Simulation summary

With PBE0-D3(BJ)//ωB97X-D3(BJ), we obtain for the gas-phase oxidative addition MoCp2 + H2 → MoH2Cp2 (remark: the same calculation in ωB97M-V missed its lab check on activation energies) an activation enthalpy ΔH‡ at 298 K for the triplet pathway from isolated reactants of 73.7 kJ/mol.

Calculations on the reaction Si-F + HF → Si-F + HF of one molecule with one Si-F bond in fluorine-doped silicate glass (SiOF) with 7 at% F (Si<sub>36</sub>F<sub>8</sub>O<sub>68</sub> supercell) (at one 1.58 Å bond picked for a low transition state, with the attacked Si bonded to F at 1.58, O at 1.60, O at 1.61 and O at 1.61 Å, and the leaving F to Si at 1.58 Å, the 2nd of 2 such) with rev-vdW-DF2 on r2SCAN+rVV10 geometries (remark: not checked against measurements; the glass is a bond-switching model) yield an energy of the unreacted molecule adjacent to the bond vs. the isolated molecule and guest-free glass of -0.38 eV.

Calculations on Nd-substituted wurtzite AlN (4.17% cation-site substitution) (fully relaxed Al<sub>46</sub>Nd<sub>2</sub>N<sub>48</sub> supercell, one special quasi-random structure) with DFT (r2SCAN) (remark: the same calculation in r2SCAN+rVV10 missed its lab check) yield a k<sub>t</sub>^2 of 6.4 %.

Calculations on a P atom (in PH2; bonded to 2 H, and to Si of the surface) of reacted PH3 (split into PH2 (on Si) and H (on N)) on clean β-Si<sub>3</sub>N<sub>4</sub>(0001) surface (surface concentration Γ = 0.67 nm⁻²) with r2SCAN ΔSCF on r2SCAN+rVV10 geometries (remark: not checked against measurements; the surface is metastable, as it has a lower form; other products may be lower) yield a P 2p3/2 core-level shift with respect to P bound to 3 H atoms in gaseous PH<sub>3</sub> of -2.10 eV, an initial-state term of ΔE<sub>B</sub>(P 2p3/2) relative to P attached to 3 H in PH<sub>3</sub> gas of -0.11 eV and a final-state term of ΔBE(P 2p3/2) vs. gas-phase PH<sub>3</sub> (reference P bonded to 3 H) of -1.99 eV.

With RPBE//r2SCAN+rVV10, we obtain for the reaction N2H4 → NH2* + NH2* (dissociative adsorption) on bare W(110) (1.13 nm² cell) (remark: r2SCAN+rVV10 missed its lab check on barriers) an activation energy with respect to the adsorbed reactant of 0.25 eV, a saddle-point energy relative to the separated reactants of -0.77 eV and a reverse activation energy of 2.44 eV.

Calculations on an O atom (bonded to 1 In, 1 Ga and 1 Zn; 3.69 Å from the defect) at interstitial H (charge -1; as H on metal; nearest metals In at 1.8 Å, In at 2.9 Å, Zn at 3.3 Å, In at 3.4 Å and Zn at 3.5 Å) in amorphous InGaZnO<sub>4</sub> with a low mass density of 5.24 g cm⁻³ with DFT (r2SCAN) (remark: such values missed their lab check; a learned potential made the glass; usually not the lowest form at this charge) yield a ¹⁷O QCC (C_Q) of 4.44 MHz and a quadrupole asymmetry parameter η of 0.28.

Calculations on the reaction O-H* + WF6 → O-WF5* + HF (first ligand exchange) on α-cristobalite SiO<sub>2</sub>(101) terminated by 4.9 non-geminal single silanol groups per nm² (in-plane supercell area 1.63 nm²) with transition-state theory on r2SCAN+rVV10 (remark: this method missed its lab check on barriers) yield a log10 r (r in s⁻¹ per free site), from the gas phase at 1 Torr and 100 °C of -5.1, a log10 r (r in s⁻¹ per free site), from the gas phase at 1 Torr and 200 °C of -4.0, a log10 r (r in s⁻¹ per free site), from the gas phase at 1 Torr and 300 °C of -3.3, a log10 r (r in s⁻¹ per free site), from the gas phase at 1 Torr and 400 °C of -2.8, a log10(k/s⁻¹) from the adsorbed state at 100 °C of 1.5 and a log10(k/s⁻¹) from the adsorbed state at 200 °C of 3.4.

With PBE0-D3(BJ), we obtain for the gas-phase reaction LaCp3(SMe2) → LaCp3 + Me2S an interatomic distance from lanthanum to the sulfur atom of the leaving ligand in the reactant of 3.067 Å, a Σ(Wiberg-Mayer bond orders) to the leaving ligand of 0.36, a relaxed bond force constant k<sub>relaxed</sub> for the bond that dissociates of 41 N/m, a Bader charge of the leaving ligand in the reactant of 0.05 e and a vertical electronic dissociation energy (unrelaxed fragments) of 80 kJ/mol.

Calculations on Se on W's site in free-standing monolayer WSSe (Janus 2H) with rev-vdW-DF2 (remark: not checked against measurements) yield a formation energy when neutral (from solid Se and bcc W) of 5.32 eV.

Calculations on the reaction SiH4(g) + H* → SiH3* + H2(g) (exchange with a surface group; the molecule's Si atom gives one of its own H atoms to the leaving group, and takes the surface's) at a surface C atom at a step's edge on bilayer-stepped 4H-SiC(0001):H surface (in-plane supercell area 2.62 nm²) with RPBE//r2SCAN+rVV10 (remark: not checked against measurements; a higher saddle may lie on the way; the saddle covers only a later part of the step) yield an activation energy with respect to the adsorbed reactant of 3.30 eV, a saddle-point energy relative to the separated reactants of 3.40 eV, a reverse barrier from the adsorbed products of 2.55 eV and an effective energy barrier including the desorption step (largest climb from any state to any later state) of 3.40 eV.

Calculations on the reaction CO<sub>2</sub>* → CO* + O* on Mo(110) precovered with 7.1 CO per nm² (slab cell with a surface area of 1.12 nm²) with harmonic transition-state theory on rev-vdW-DF2 (remark: this method missed its lab check on clean surfaces' barriers; no saddle, as the path falls straight to the products) yield a log10 of the forward rate coefficient in s⁻¹ at 200 °C of 12.3, a log10 of the forward rate coefficient in s⁻¹ at 300 °C of 12.5, a log10 of the forward rate coefficient in s⁻¹ at 400 °C of 12.7 and a log10 of the site-normalized backward rate constant in s⁻¹ at unit coverages, 300 °C of -1.3.

Calculations on the reaction O-[C3H7Cl2Si]* + HfCp(NMe2)3 → O-Hf(C5H5)(NMe2)2* + [C3H7Cl2Si]NMe2* (HfCp(NMe2)3 = (cyclopentadienyl)tris(dimethylamido)hafnium) at a full inhibitor layer of trichloro(propyl)silane (bound by Si(nPr)Cl3 + H* → SiC3H7Cl2* + HCl; 2.5 per nm²), less one molecule per cell, on amorphous HfO2 with 6.7 OH per nm² (1.19 nm² cell, gas at 10 Pa) with transition-state theory on ωB97M-V//r2SCAN+rVV10 (remark: not checked against measurements; one patch of a glass that a learned potential made; other bonds change too; with estimated vibrations) yield a log10 of the net turnover frequency in s⁻¹ at 150 °C, neglecting competing reactions of -14.9, a log10 of the net turnover frequency in s⁻¹ at 250 °C, neglecting competing reactions of -13.4 and a log10 of the net turnover frequency in s⁻¹ at 350 °C, neglecting competing reactions of -12.4.

Calculations on Al(CH<sub>3</sub>)<sub>3</sub> adsorbed on the Al-terminated θ-CuAl<sub>2</sub>(001) surface with r2SCAN+rVV10//rev-vdW-DF2 (remark: the same calculation in rev-vdW-DF2 missed its lab check on binding energies) yield an adsorption free energy in the harmonic approximation at 200 °C and 10 Pa of 0.17 eV, an adsorption free energy in the harmonic approximation at 300 °C and 10 Pa of 0.43 eV and an adsorption free energy in the harmonic approximation at 400 °C and 10 Pa of 0.69 eV.

With B3LYP-D4/C-PCM, we obtain for the second transition state in the aqueous cleavage of the Ge-O bond of Ge(OH)3-OGe(OH)3 (a cluster model of GeO2) by H2O2 (keeping its O-O bond) (3 further explicit waters, etchant at 1 mol/L, associative path; at this point: H transfer) a Ge–O_LG distance (LG: leaving group) of 1.963 Å and a magnitude of the imaginary wavenumber of 571 cm⁻¹.

With r2SCAN-D4/SMD//B3LYP-D4 with no outer waters, we obtain for the aqueous conversion of [Co(C6H4NO2)(H2O)4]⁺ (octahedral, quartet, ligand bound by 1 carboxyl O and 1 ring N) to [Co(C6H4NO2)(H2O)3]⁺ (trigonal bipyramidal, quartet, ligand bound by 1 carboxyl O and 1 ring N) (balanced by liquid water; ligand, in any protonation state: picolinate) (remark: not checked against measurements) a ΔG⦵ at 25 °C of 19.1 kJ/mol.

With DFT-PBEsol, we obtain for a single Rh adatom at an A step (with a square microfacet), with Ni in every second site of its edge, of Rh(111) (remark: the same calculation in r2SCAN+rVV10 missed its lab check on metal adatoms; the added element's arrangement is assumed) an atomic adsorption energy at the ascending step edge, relative to the free atom (negative if bound) of -6.179 eV.

Calculations on a Zn atom (with a share of the trapped electrons; neighbours O at 1.90, 2.03 and 2.14 Å; nearest metal In at 2.45 Å; 2.64 Å from the defect) at interstitial H (charge -1; as a hydroxyl; nearest metals Ga at 2.5 Å, Zn at 2.6 Å, Zn at 2.6 Å, In at 2.6 Å and Zn at 2.7 Å) in In-Ga-Zn oxide (amorphous, 1:1:4 metal atomic ratio) with DFT (r2SCAN) (remark: a learned potential made the glass; it may ionize in a larger cell; metals trap two of the electrons, and in HSE06 such forms are almost never as stable as charge +1) yield an additional s electron count in the atom's sphere compared with its defect-free value of 0.11.

With HSE06 on r2SCAN geometries, we obtain for a Ga atom (with a share of the trapped electrons; neighbours O at 1.84, 1.89 and 1.94 Å; nearest metal Ga at 2.46 Å; 1.8 Å from the defect) at an O vacancy holding one H (charge -1; as H on metal; the missing O was bonded to 3 Ga; nearest metals Ga at 1.3 Å, Ga at 1.8 Å, Ga at 2.5 Å, Ga at 3.0 Å and Ga at 3.1 Å) in non-crystalline Ga<sub>2</sub>O<sub>3</sub> (remark: such values missed their lab check; a learned potential made the glass; metals trap two of the electrons, and in HSE06 such forms are almost never as stable as charge +1) a nuclear quadrupole coupling constant C_Q of ⁷¹Ga of -33.0 MHz and a quadrupole asymmetry parameter η of 0.18.

Calculations on the gas-phase dissociation BMe(OH)2 → B(OH)2 + CH3 with r2SCAN-D4//ωB97X-D3(BJ) (remark: not checked against measurements) yield a 0 K bond dissociation energy of 4.15 eV.

Calculations on a parallel bilayer of SnS2 on GaS with its upper layer shifted 1/6 of the cell's long diagonal from AbbA AbC stacking (sites lettered from the bottom, anions in capitals, strained to a common lattice, AbbA BcA is at 1/3) with r2SCAN+rVV10 (remark: not checked against measurements) yield a ΔE relative to the AbbA BcA configuration of 41.75 meV per unit cell, an interlayer gap Δz between the interfacial atomic planes of 3.505 Å and a potential step (top vacuum minus bottom vacuum) of -18.3 mV.

Calculations on the reaction O-H* + Zr(NMe2)4 → O-Zr(NMe2)3* + HNMe2 (Zr(NMe2)4 = tetrakis(dimethylamido)zirconium) on amorphous Al<sub>2</sub>O<sub>3</sub> with 7.2×10¹⁴ OH/cm² (in-plane cell area 1.11 nm²) with HSE06-D3(BJ)//r2SCAN+rVV10 (remark: r2SCAN+rVV10 missed its lab check on barriers; crowded by its periodic images; includes a surface proton's move; one patch of a glass that a learned potential made; the slab has a lower form) yield an energy barrier with respect to the adsorbed state of 0.24 eV.

With PBEsol ΔSCF on r2SCAN+rVV10 geometries, we obtain for an N atom (bonded to 2 H, and to 2 Al of the surface) of intact adsorbed NH2 on bare Al(111) (coverage 0.91 per nm²) (remark: its lab check passed, but had no case like this) a N 1s binding energy (referenced to the Fermi level, calibrated to one measured line) of 398.80 eV.

With r2SCAN with semicore states, we obtain for an In atom (bonded to 6 O at 2.08 to 2.42 Å) in amorphous In-Ga-Zn oxide (In:Ga:Zn = 2:1:1) (defect-free, quenched sample 2) (remark: such values missed their lab check, which had only other elements; a learned potential made the glass) a ¹¹⁵In nuclear quadrupole coupling constant (C_Q) of 299 MHz.

Calculations on the etch step (*Si)GeCl3 + H(g) → *Si• + GeHCl3(g) (H• breaking the last Ge-Si back bond, from the Ge side) on Si(111), with one H on each top Si atom (1.15 nm² cell) with HSE06-D3(BJ)//r2SCAN+rVV10 with a ωB97M-V cluster correction (remark: r2SCAN+rVV10 missed its lab check on barriers; its electronic state is in doubt; semilocal DFT tends to lower or remove radicals' barriers; the saddle covers only a later part of the step; the saddle covers only part of the step) yield a reverse barrier from the adsorbed products of 0.88 eV.